DFT results

optB88-vdW gives 1T-TaS2 (uniaxial [11-20] strain of +3.6%) a DOS near E_F (about ±0.2 eV) of 0.575 states/eV per atom, an average electron speed at the Fermi level of 4.791 10⁵ m/s, a total energy per atom referenced to zero strain of 11.74 meV/atom and a uniaxial stress (tension positive) of 5.088 GPa.
vdW-DF3-opt1 gives AgTi4 [#139] (using the AgAl4 cell parameters) a DOS near E_F (about ±0.2 eV) of 1.271 states/eV per atom.